Computed values

crystal  symmetry  case  method  result  experiment
Fe4Co3  R3, #146  at 10 GPa  PBE  lattice constant a 6.403 Å; unit cell dimension c 5.923 Å; density 9.480 g cm⁻³; ⟨dNN⟩ 2.409 Å; smallest first-neighbour distance of iron 2.408 Å; longest Fe–neighbour distance in the first coordination sphere 2.431 Å  -
Cu2CdSnO4  C2/m, #12  (001) in-plane biaxial strain of +2%  PBEsol  lattice constant a 12.04 Å; lattice constant b 3.307 Å; unit cell dimension c 5.802 Å; density 6.225 g cm⁻³; ⟨dNN⟩ 1.937 Å; (001) out-of-plane strain -2.198 %  -
HfTi4Se10  P-3m1, #164  -1.5% [1-100] uniaxial strain  PBE+D3(BJ)  lattice constant a 3.497 Å; unit cell dimension c 29.49 Å; density 6.111 g cm⁻³; ⟨dNN⟩ 2.556 Å; smallest first-neighbour distance of selenium 2.538 Å; longest Se–neighbour distance in the first coordination sphere 2.633 Å  -
HfMoS4  Pm, #6  (001) in-plane biaxial strain of -1%  PBE+D3(BJ)  lattice constant a 5.774 Å; lattice constant b 3.268 Å; unit cell dimension c 6.178 Å; density 6.023 g cm⁻³; ⟨dNN⟩ 2.438 Å; smallest first-neighbour distance of hafnium 2.495 Å  -
WVO4  Pmn2_1, #31  (010) in-plane biaxial strain of +3%  PBE  lattice constant a 2.923 Å; lattice constant b 9.243 Å; unit cell dimension c 4.937 Å; density 7.438 g cm⁻³; ⟨dNN⟩ 1.947 Å; smallest first-neighbour distance of vanadium 1.923 Å  -
Ni6GaAl  P4/mmm  -  PBEsol  lattice constant a 3.523 Å; unit cell dimension c 7.051 Å; density 8.516 g cm⁻³; ⟨dNN⟩ 2.490 Å; smallest first-neighbour distance of aluminum 2.489 Å; longest Al–neighbour distance in the first coordination sphere 2.491 Å  -
Hf2NbCN2  I4mm  -  PBEsol  lattice constant a 3.171 Å; unit cell dimension c 13.51 Å; density 11.98 g cm⁻³; ⟨dNN⟩ 2.217 Å  -
Pb4S3Se  R-3m  -1% biaxial strain in the (0001) plane  PBEsol  lattice constant a 4.163 Å; unit cell dimension c 41.64 Å; density 8.003 g cm⁻³; ⟨dNN⟩ 2.954 Å; smallest first-neighbour distance of selenium 3.023 Å; longest Se–neighbour distance in the first coordination sphere 3.023 Å  -
pilsenite (Bi4Te3)  R-3m  -  r²SCAN+rVV10  lattice constant a 4.448 Å; unit cell dimension c 42.73 Å; density 8.292 g cm⁻³; ⟨dNN⟩ 3.094 Å  a = 4.451, c = 41.888 Å (pilsenite), density 8.45 g/cm³ (pilsenite)
Ge5C3  R3m, #160  at 2 GPa  PBEsol  lattice constant a 2.821 Å; unit cell dimension c 47.48 Å; density 6.078 g cm⁻³; ⟨dNN⟩ 1.975 Å; average first-shell bond length around the Ge site 2.046 Å  -
VGe2Sb  R3m  +2.4% biaxial strain in the (0001) plane  PBEsol  lattice constant a 3.723 Å; unit cell dimension c 19.76 Å; density 6.679 g cm⁻³; ⟨dNN⟩ 2.593 Å; smallest first-neighbour distance of vanadium 2.540 Å; longest V–neighbour distance in the first coordination sphere 2.760 Å  -
InCrO3  R3c, #161  -  PBE  lattice constant a 5.307 Å; unit cell dimension c 13.88 Å; density 6.323 g cm⁻³; ⟨dNN⟩ 2.021 Å; smallest first-neighbour distance of chromium 1.993 Å; longest Cr–neighbour distance in the first coordination sphere 2.063 Å  -
SnGe  Pmna  +1% biaxial strain in the (001) plane  r2SCAN  lattice constant a 4.358 Å; lattice constant b 8.806 Å; unit cell dimension c 6.046 Å; density 5.478 g cm⁻³; ⟨dNN⟩ 2.578 Å; smallest first-neighbour distance of tin 2.664 Å  -
Pt3NiSi4  Pm, #6  (001) in-plane biaxial strain of +2%  PBE  lattice constant a 5.613 Å; lattice constant b 3.642 Å; unit cell dimension c 5.828 Å; density 10.54 g cm⁻³; ⟨dNN⟩ 2.394 Å; smallest first-neighbour distance of nickel 2.370 Å  -
lithium nickelate  P4/mmm, #123  (110) in-plane biaxial strain of +1.5%  PBE  lattice constant a 2.901 Å; unit cell dimension c 3.894 Å; density 4.950 g cm⁻³; ⟨dNN⟩ 1.947 Å; smallest first-neighbour distance of lithium 1.947 Å; longest Li–neighbour distance in the first coordination sphere 2.079 Å  unstrained LiNiO2 (R-3m): density 4.8 g/cm³
Al6NP3Sb2  P3m1, #156  at 4.5 GPa  r2SCAN  lattice constant a 3.833 Å; unit cell dimension c 19.14 Å; density 3.493 g cm⁻³; ⟨dNN⟩ 2.287 Å; smallest first-neighbour distance of antimony 2.516 Å; longest Sb–neighbour distance in the first coordination sphere 2.617 Å  -